DFT results

| crystal | space group | method | highest phonon frequency [cm-1] | highest longitudinal phonon frequency at gamma [cm-1] | mean phonon frequency [cm-1] | Debye temperature of the mean phonon frequency [K] | widest phonon gap [cm-1] | zero point energy [meV/atom] |
|---|---|---|---|---|---|---|---|---|
| CsGdSiS₄ | P2₁2₁2₁ | r²SCAN+rVV10 | 584 | 583 | 218 | 419 | 97 | 40.6 |